Calculated properties

- ZnIn8 in I4/mmm, (100) surface, 9.9 Å film: PBEsol surface formation energy 0.50 J m⁻²
- MnCo4Al5 in No. 123, (110) surface, slab thickness = 8.0 Å: PBEsol+DMFT maximum dynamically screened moment of a d shell in the paramagnetic state 3.326 μB, largest equal-time local magnetic moment of any d shell 3.502 μB
- HfAgCuIn in No. 216, (110) surface, slab thickness = 13.8 Å: PBEsol (remark: doubtful: the cells may differ in a second way, such as a distortion that only some of them made, so their differences needn't come from the stated change) WF 4.41 eV
- Fe2AlGe in Pm-3m, Ga substituting for Ge (site 1 of 2), 1 in 8: PBEsol DOS near E_F (about ±0.4 eV) 0.929 states/eV per atom, spin polarization near the Fermi level -22.99 %, total magnetization of the cell 3.321 μB, maximum local spin moment 0.253 μB
- La2PdO2 in I4/mmm, (100) surface, 3.9 Å film: HISS electron affinity (EA) 2.11 eV
- Hf3ZrCo2 in No. 26, (110) surface, slab thickness = 3.8 Å: PET-OMat-S (machine-learned potential) surface formation energy 1.86 J m⁻²
- PtCu6Zn in No. 187, substitutional Cd impurity at the Cu site (Cd_Cu) (site 1 of 2), substituted fraction x = 1/18: r2SCAN+SOC DOS near E_F (about ±0.4 eV) 0.339 states/eV per atom
- BaCaAuO2Cl in No. 10: HSE06 bulk modulus K 47 GPa